We ran r2SCAN on Sr2Mg5Ga3 in Amm2 and found that its volume is 25.4 Å³ per atom.